Computed values

Task: estimate the PBEsol+DMFT result for the (110) surface of Nb2CrMn (Fm-3m) (4.3 Å film).
Answer: computed band gap 0.00 eV

Task: estimate the DFT (r2SCAN) result for a neutral Au vacancy in Pt3Au (R-3m) (36-atom cell).
Answer: mean outward shift of the defect site's first shell of neighbours -0.056 Å and largest shift of a host atom 0.073 Å

Q: What does DFT (LDA) give for germanium substituting for aluminum (Ge_{Al}) in Rh2O3(II)-type aluminum(III) oxide (1/16 substitution)?
A: The computed widest gap near the Fermi level is 3.276 eV and the computed gap between filled and empty levels is 0.045 eV.
When undoped Al2O3 (α (sapphire), R-3c) is measured, the band gap is 8.8 eV.

Q: What does DFT (r2SCAN) give for a neutral copper-site vacancy (V_{Cu}) in AlCuNiZn (P4mm) (supercell size: 32 atoms)?
A: The density of states within about 0.4 eV of the Fermi level is 0.354 states/eV per atom.

Q: What does r2SCAN+SOC give for the (100) surface of WTiSiGe3 (C2) (6.3 Å film)?
A: The density of states within about 0.2 eV of the Fermi level is 0.603 states/eV per atom.

Q: What does HISS give for a (100) slab of gadolinium ditelluride (P4/nmm) (film thickness 6.6 Å) (remark: doubtful)?
A: The density of states within about 0.2 eV of the Fermi level is 0.290 states/eV per atom.

Task: estimate the hybrid DFT (HSE06) result for a (001) slab of Bi2NiO6 (P4_2/mnm) (film thickness 14.7 Å).
Answer: computed band gap 0.00 eV

Task: estimate the hybrid DFT (HSE06) result for selenium substituting for arsenic (Se_{As}) in AsFrK2 (Fm-3m) (1/8 substitution) (remark: doubtful).
Answer: substitution energy -0.90 eV

Q: What does DFT-PBEsol give for iodine substituting for selenium (I_{Se}) (site 4 of 6) in OSe3Te (P1) (1/18 substitution) (remark: doubtful: it relaxed to a cell whose proportions differ from the given one's by over 8%)?
A: The substitution energy is 0.32 eV.

Q: What does DFT (r2SCAN) give for GeIn4S3 (Pmmn)?
A: The computed band gap is 0.00 eV.

Task: estimate the r2SCAN+rVV10 result for the (10-10) surface of ScCo2 (P63/mmc) (12.4 Å film).
Answer: magnetic moment 0.85 μB/atom

Q: What does DFT-PBEsol give for a (10-10) slab of Al3Ge2Sc3Zn (P-62m) (film thickness 11.7 Å)?
A: The density of states within about 0.2 eV of the Fermi level is 0.392 states/eV per atom.

Task: estimate the hybrid DFT (HSE06) result for the (010) surface of Pb5S2SeTe2 (Imm2) (6.2 Å film).
Answer: surface energy 0.08 J/m2

Q: What does DFT-PBEsol give for neutral indium on the niobium site (In_{Nb}) (site 2 of 4) in InNb15 (Pm-3m) (supercell size: 32 atoms)?
A: The density of states within about 0.4 eV of the Fermi level is 1.011 states/eV per atom.

Q: What does optB86b-vdW give for yttrium hexaboride (Pm-3m)?
A: The density of states within about 0.4 eV of the Fermi level is 0.123 states/eV per atom.

Q: What does r2SCAN+D3(BJ) give for a sheet of ZrSe2 (P63mc) (4 layers)?
A: The electron effective mass is 0.40 m_e.

Q: What does DFT (r2SCAN) give for a (101) slab of C11b PdTi2 (film thickness 14.7 Å)?
A: The density of states within about 0.2 eV of the Fermi level is 0.858 states/eV per atom.

Task: estimate the DFT (r2SCAN) result for ordered Ba0.5Ca0.5As (P-62m).
Answer: formation energy -1.27 eV/atom

Task: estimate the MGGAC result for nickel substituting for iridium (Ni_{Ir}) in L10 IrV (P4/mmm) (1/16 substitution).
Answer: density of states within about 0.4 eV of the Fermi level 0.984 states/eV per atom

Q: What does r2SCAN+D3(BJ) give for Bi2Pd6Sn (Cm)?
A: The density of states within about 0.4 eV of the Fermi level is 0.360 states/eV per atom.

Task: estimate the hybrid DFT (HSE06) result for a (001) slab of Mo3Nb2W2 (C2/m) (film thickness 21.1 Å).
Answer: work function 3.79 eV

Task: estimate the WC result for neutral interstitial oxygen (O_{i}) in La2Ni3RhSi4 (P-4m2) (supercell size: 30 atoms).
Answer: density of states within about 0.4 eV of the Fermi level 0.540 states/eV per atom

Q: What does AM05 give for a (11-20) slab of C2Ga2MoTa3 (P3m1) (film thickness 7.7 Å)?
A: The computed band gap is 0.00 eV.

Task: estimate the DFT (r2SCAN) result for iodine substituting for tellurium (I_{Te}) (site 1 of 3) in a sheet of Ta2Te3 (1/18 substitution).
Answer: lattice constant a 3.577 Å, lattice constant b 10.38 Å, height between the outermost atoms 4.140 Å, mean distance from the doped site to its 4 nearest neighbours 2.978 Å and change in area per atom 0.511 %

Task: estimate the DFT-PBEsol result for a (010) slab of In5LaRh6 (Cmmm) (film thickness 13.6 Å).
Answer: work function 4.64 eV

Q: What does DFT (r2SCAN) give for a (110) slab of MoV (Pm-3m) (film thickness 12.9 Å)?
A: The mean distance to the nearest neighbour is 2.606 Å, the distance between the film's outermost nuclei is 10.78 Å and the shortest distance between two atoms is 2.552 Å.

Q: What does hybrid DFT (HSE06) give for a neutral oxygen-site vacancy (V_{O}) (next to 1 Ru) in GaO8RuSr4 (Cmmm) (supercell size: 28 atoms) (remark: not the ground state; doubtful)?
A: The computed widest gap near the Fermi level is 1.088 eV.

Task: estimate the DFT (r2SCAN) result for a (11-20) slab of CoNi3Pt3 (R3m) (film thickness 6.6 Å).
Answer: magnetic moment 0.82 μB/atom

Q: What does DFT (r2SCAN) give for platinum substituting for cobalt (Pt_{Co}) in CoNbRu5Ta (P4/mmm) (1/4 substitution)?
A: The substitution energy is -1.29 eV.

Q: What does DFT-PBEsol give for copper substituting for magnesium (Cu_{Mg}) in La2MgMnO6 (R-3) (1/4 substitution) (remark: doubtful)?
A: The net spin moment of the cell is 11 μB and the largest spin moment on one atom is 2.475 μB.

Q: What does DFT-PBEsol give for CoCu2Ni2 (I4mm)?
A: The magnetic moment is 0.51 μB/atom.

Q: What does hybrid DFT (HSE06) give for Al5W2 (P4/mbm)?
A: The density of states within about 0.4 eV of the Fermi level is 0.351 states/eV per atom.